Computed values

Pt3S2Se4 in P-3m1, neutral Se vacancy (site 1 of 2), 36-atom cell, from the pure elements; PBE+D3(BJ); formation energy 1.9 eV
β-cristobalite O₂Si in I4̄2d, neutral V_Si, supercell size: 24 atoms, chemical potential limit: O-rich; MACE-MPA-0+D3(BJ) (machine-learned potential); formation energy 7.0 eV
monoclinic ordered Bi₂Se₁.₅Te₁.₅ in Cm, neutral V_Te (site 1 of 3), 30-atom cell, μi = μi(pure element); r2SCAN+rVV10 (remark: doubtful: it includes the strain energy of another functional's geometry); formation energy 1.8 eV
trigonal AlBiSb₂Te₅ in P3m1, neutral V_Te (site 3 of 5), 36-atom cell, μi = μi(pure element); LDA (remark: doubtful: it includes the strain energy of another functional's geometry); formation energy 1.8 eV
LiRhAl2 in Fm-3m, neutral Al vacancy, 32-atom cell, from the pure elements; PBEsol; formation energy 2.2 eV
α-MnTe in P63/mmc, neutral Te interstitial, 36-atom cell, Mn-rich; PBE; formation energy 3.3 eV
marcasite FeS₂, neutral V_Fe, supercell size: 24 atoms, chemical potential limit: S-rich; PBE; formation energy 1.3 eV
trigonal zirconium telluride ZrTe₂ in P3̄m1, neutral Oᵢ, supercell size: 27 atoms, chemical potential limit: Te-rich; r2SCAN (remark: doubtful: it includes the strain energy of another functional's geometry); formation energy -2.0 eV
Ge3Si2C in P3m1, neutral Ge vacancy (next to 3 Ge and 1 Si), 24-atom cell, from the pure elements; PET-OMat-S (machine-learned potential); formation energy 1.4 eV
dhcp Al, neutral Alᵢ, 48-atom cell, μi = μi(pure element); PET-OMat-S (machine-learned potential); formation energy 2.6 eV
triclinic ordered In₀.₄Al₀.₆Sb in P1, neutral V_Al (site 3 of 3), 30-atom cell, μi = μi(pure element); MACE-MPA-0 (machine-learned potential); formation energy 1.4 eV
Ge3Si3N8 in P-6, neutral Ge vacancy, 42-atom cell, from the pure elements; PBEsol; formation energy 9.4 eV
tetragonal gallium telluride Ga₂Te₅ in I4/m, neutral V_Te (3-fold site), supercell size: 28 atoms, chemical potential limit: Te-rich; PBE+D3 (remark: doubtful: it includes the strain energy of another functional's geometry); formation energy 2.1 eV
tetragonal zirconium tantalum carbide ZrTaC₂ in P4/mmm, neutral Zr_Ta, 32-atom cell, μi = μi(pure element); PBE; formation energy -0.7 eV
diamond-cubic Ge in Fd3̄m, neutral Geᵢ, 32-atom cell, μi = μi(pure element); r2SCAN+rVV10 (remark: doubtful); formation energy 4.5 eV
orthorhombic indium aluminum phosphide InAl₂P₃ in Imm2, neutral V_Al, 30-atom cell, μi = μi(pure element); MACE-MPA-0+D3(BJ) (machine-learned potential); formation energy 3.8 eV
tetragonal zinc selenide ZnSe in I4̄m2, neutral Oᵢ, +1.2% biaxial (001) strain, 32-atom supercell, Se-rich conditions; PBEsol; formation energy 0.1 eV
tetragonal ordered ZrGe₀.₅Si₀.₅O₄ in I4̄, neutral V_Zr (site 1 of 2), 24-atom cell, μi = μi(pure element); SevenNet-l3i5 (machine-learned potential); formation energy 16.1 eV
orthorhombic ClFeP in Pmn2₁, neutral V_Cl, 24-atom cell, μi = μi(pure element); PBEsol (remark: doubtful: it includes the strain energy of another functional's geometry); formation energy 3.0 eV
NaLaOSe in R3m, neutral Cu interstitial, 28-atom cell, from the pure elements; SevenNet-0 (machine-learned potential); formation energy 1.1 eV
WMo3S2Se6 in Cm, neutral Mo vacancy (site 1 of 3), 24-atom cell, from the pure elements; PET-OMat-S+D3(BJ) (machine-learned potential); formation energy 5.3 eV
Al₂MnO₄ spinel, neutral V_Mn, 56-atom cell, μi = μi(pure element); LAK (remark: doubtful: it includes the strain energy of another functional's geometry); formation energy 5.5 eV
Mg2GeSiO6 in R3, neutral Si-on-Ge antisite, 40-atom cell, from the pure elements; PBE; formation energy -2.9 eV
orthorhombic zirconium titanium niobium nitride ZrTiNbN₃ in Imm2, neutral Zr_Nb, 30-atom cell, μi = μi(pure element); BLYP (remark: doubtful: it includes the strain energy of another functional's geometry); formation energy -1.2 eV
W2MoN3 in P3m1, neutral W vacancy (site 1 of 4), 48-atom cell, from the pure elements; r2SCAN (remark: doubtful: it includes the strain energy of another functional's geometry); formation energy 1.2 eV
orthorhombic BC₂N in P222₁, neutral Nᵢ, -0.8% biaxial (010) strain, 64-atom supercell, elemental reference states; PBEsol; formation energy 7.6 eV
tetragonal Nb-W compound NbW₃ in P4/mmm, neutral V_Nb, supercell size: 32 atoms, chemical potential limit: Nb-rich; r2SCAN; formation energy 5.0 eV
hexagonal close-packed Re, neutral Reᵢ, 48-atom cell, μi = μi(pure element); PET-OMAD-S (machine-learned potential); formation energy 7.6 eV
O₄SiZn₂-II, neutral V_Zn, 28-atom cell, μi = μi(pure element); AM05 (remark: doubtful: it includes the strain energy of another functional's geometry); formation energy 6.5 eV
trigonal Al₂C₂Cr₂MoNb in P3m1, neutral V_C (next to 3 Cr and 3 Mo), 32-atom cell, μi = μi(pure element); PET-OMAD-S (machine-learned potential); formation energy 1.1 eV
TaWC in P3m1, neutral Ta vacancy, 27-atom cell, from the pure elements; PBEsol; formation energy 4.6 eV
orthorhombic hafnium platinum silicide HfPtSi in Pnma, neutral V_Pt, 24-atom cell, μi = μi(pure element); PBEsol (remark: doubtful: it includes the strain energy of another functional's geometry); formation energy 3.3 eV